Within rev-vdW-DF2, NH/Ir(211) is found to have a shortest N-Ir distance (adsorbate N, surface Ir) of 1.91 Å and an intra-adsorbate N–H bond length of 1.03 Å.